| Compound | Method | Elastic constant C44 [GPa] | Polycrystalline Poisson's ratio ν (Hill average) | Polycrystalline longitudinal sound velocity [km/s] | Transverse acoustic velocity vT in polycrystalline form [km/s] | θD from the mean sound velocity [K] | expt. |
|---|---|---|---|---|---|---|---|
| rock-salt VC | optB88-vdW | 187.9 | 0.218 | 10.07 | 6.042 | 954.9 | Poisson's ratio 0.22 (cubic) |